DFT results

Nb1 V5 W4 [P4/mmm], with the lattice vectors of NbW$_4$Mo$_5$
functional: PET-OMat-S (machine-learned potential)
shear modulus (Hill average): 32.16 GPa
Young's modulus (Hill average): 90.76 GPa
elastic constant C11: 245.9 GPa
elastic constant C12: 137.4 GPa
elastic constant C13: 131.3 GPa
elastic constant C33: 241.7 GPa

BaCu2P2 [P4/nmm]
functional: PET-OMat-S (machine-learned potential)
shear modulus (Hill average): 39.23 GPa
Young's modulus (Hill average): 99.92 GPa
elastic constant C11: 118.3 GPa
elastic constant C12: 64.26 GPa
elastic constant C13: 52.40 GPa
elastic constant C33: 94.87 GPa

MgTiO$_3$ perovskite [Pnma]
functional: DFT (PBEsol)
shear modulus (Hill average): 111.7 GPa
Young's modulus (Hill average): 281.2 GPa
Poisson's ratio (Hill average): 0.258
longitudinal speed of sound in a polycrystal: 9.174 km/s
transverse speed of sound in a polycrystal: 5.237 km/s
expt.: MgTiO3 (ilmenite structure, R-3): longitudinal speed of sound 8.38 km/s (polycrystal), transverse speed of sound 4.49 km/s (polycrystal)

TiTaAl6 [C2/m]
functional: PET-OMat-S (machine-learned potential)
shear modulus (Hill average): 83.35 GPa
Young's modulus (Hill average): 202.3 GPa
Poisson's ratio (Hill average): 0.214
longitudinal speed of sound in a polycrystal: 6.703 km/s
transverse speed of sound in a polycrystal: 4.044 km/s
elastic Debye temperature: 529.3 K